When R-3m RbHoS2(0001) on F-43m InP(111)B, fit 2 is calculated with r2SCAN+rVV10 with HSE06 band edges (remark: 4f levels left out), the barrier height for holes going from RbHoS<sub>2</sub> to InP is -0.892 eV and the barrier height for electrons going from InP to RbHoS<sub>2</sub> is 0.881 eV.

When the Ti (11-20)/1L-α-In<sub>2</sub>Se<sub>3</sub> (octahedral In down) junction is calculated with r2SCAN+rVV10 (remark: the sheet didn't stay whole), the energy per unit area to separate the interface into unrelaxed slabs is 6.63 J/m^2, the interlayer distance is 0.865 Å, the work function Φ of the contact is 3.32 eV and the change in vacuum level upon adsorption of the 2D material is 1.14 eV.